Computed values

amorphous InGaZnO4 (cooled at 3 K/ps), O atom (bonded to 2 In and 2 Ga at 1.86 to 2.16 Å), defect-free, quenched sample 5; r2SCAN with semicore states (remark: such values missed their lab check; a learned potential made the glass); quadrupole coupling C_Q of ¹⁷O -3.03 MHz